Ga3AsSb2 (Imm2), Ge substituting for Ga (next to 2 As and 2 Sb), 1 in 15 by DFT (PBEsol) => energy of substitution 1.04 eV